Calculations on the PtAg<sub>8</sub>(001) surface [I4/mmm, #139] (6.0-Å-thick slab) with HISS yield a work function of 4.27 eV.

Calculations on the HfTiInN(10-10) surface [P-3m1, #164] (8.2-Å-thick slab) with BEEF-vdW yield a work function of 3.95 eV.

Calculations on the Ti<sub>3</sub>InN(100) surface [C2/m, #12] (13.3-Å-thick slab) with HSE06 yield a work function of 3.88 eV.

Calculations on the Sc<sub>3</sub>Zr<sub>2</sub>N<sub>4</sub>(10-11) surface [R-3m, #166] (8.3-Å-thick slab) with HISS yield a work function of 3.71 eV.

With HSE12s, we obtain for the Ti<sub>2</sub>BN(100) surface [Cmcm, #63] (7.8-Å-thick slab) a work function of 3.69 eV.

Calculations on a slab cut parallel to the (010) plane of TiRh<sub>2</sub> (~8 Å thick, outermost Rh replaced by Ir) with HSE06 yield a work function of 4.57 eV.

With rev-vdW-DF2, we obtain for a 2D form of PtNb<sub>2</sub>S<sub>6</sub> [C2/m, #12] (2L) (remark: doubtful) a work function of 5.75 eV.

With HISS+SOC, we obtain for the YRuO<sub>4</sub>(001) surface [P2<sub>1</sub>/c, #14] (3.6-Å-thick slab) a work function of 5.58 eV.